Simulation summary

[RPBE on rescaled PBEsol geometries] Rh in Fm-3m, step along [010] on the (100) surface, vicinal model: unreconstructed (701), single-height steps, terrace width = 13.2 Å (remark: the same calculation in r2SCAN+rVV10 missed its lab check): step energy per repeat unit along the edge = 351 meV, step energy per unit length = 91.2 meV/Å
[RPBE on rescaled PBEsol geometries] Cu in Fm-3m, open step along [11-2] on the (111) surface, vicinal model: unreconstructed (354), single-height steps, terrace width = 10.1 Å (remark: the same calculation in r2SCAN+rVV10 missed its lab check): step energy per repeat unit along the edge = 460 meV, step energy per unit length = 102.1 meV/Å
[GGA-PBEsol] AlNi in Pm-3m, step along [011] on the Al-ended (100) surface, unreconstructed, one layer high, from the vicinal (3 -1 1) surface with terraces 6.1 Å wide, third lowest-energy edge termination in PBEsol at midway chemical potentials, whose least coordinated atom is Al with 4 neighbours, with 1 more Al atom per period than the crystal and its terraces would have (remark: the same calculation in r2SCAN+rVV10 missed its lab check): ledge energy per edge period with μ at the mean of its pure-element bounds = 1336 meV, step energy per unit length at chemical potentials midway between the pure-element limits = 330.1 meV/Å, step energy per repeat unit under Ni-rich conditions (Δμ_Ni = 0 relative to elemental Ni) = 2016 meV, step energy per repeat unit under Al-rich conditions (Δμ_Al = 0 relative to elemental Al) = 657 meV
[LDA on rescaled PBEsol geometries] Ru in P63/mmc, step along [-12-10] on the (10-10) surface, unreconstructed, terrace ending in a close pair of planes, one layer high, from the vicinal (20-21) surface with terraces 8.5 Å wide, second lowest-energy edge termination in PBEsol, whose least coordinated atom is Ru with 6 neighbours (remark: the same calculation in r2SCAN+rVV10 missed its lab check): step energy per repeat unit along the edge = 829 meV, step energy per unit length = 309.8 meV/Å
[LDA on rescaled PBEsol geometries] Ta in Im-3m, step along [1-10] on the (110) surface, vicinal model: unreconstructed (5 5 -2), single-height steps, terrace width = 8.2 Å (remark: the same calculation in r2SCAN+rVV10 missed its lab check): step energy per repeat unit along the edge = 922 meV, step energy per unit length = 200.1 meV/Å
[RPBE on rescaled PBEsol geometries] Mo in Im-3m, step along [010] on the (100) surface, vicinal model: unreconstructed (501), single-height steps, terrace width = 7.8 Å (remark: the same calculation in r2SCAN+rVV10 missed its lab check; not converged with the slab's thickness or the k-mesh): step energy per repeat unit along the edge = 12 meV, step energy per unit length = 3.7 meV/Å
[RPBE on rescaled PBEsol geometries] NiSi2, A step (close-packed, with a square microfacet) on the (111) surface, fluorite structure, unreconstructed, full Si-Ni-Si trilayer termination, single-layer step on vicinal (335), terrace width 12.1 Å, second most stable edge in PBEsol at midpoint chemical potentials, lowest-coordinated edge atom 5-fold Si, 1 excess Si per period relative to bulk and terraces (remark: the same calculation in r2SCAN+rVV10 missed its lab check): ledge energy per edge period with μ at the mean of its pure-element bounds = 894 meV, step energy per unit length at chemical potentials midway between the pure-element limits = 230.9 meV/Å, step energy per repeat unit under Ni-rich conditions (Δμ_Ni = 0 relative to elemental Ni) = 1128 meV, step energy per repeat unit under Si-rich conditions (Δμ_Si = 0 relative to elemental Si) = 660 meV
[GGA-PBEsol] W in Im-3m, step along [1-10] on the (110) surface, vicinal model: unreconstructed (9 9 -2), single-height steps, terrace width = 14.2 Å (remark: the same calculation in r2SCAN+rVV10 missed its lab check): step energy per repeat unit along the edge = 1058 meV, step energy per unit length = 237.1 meV/Å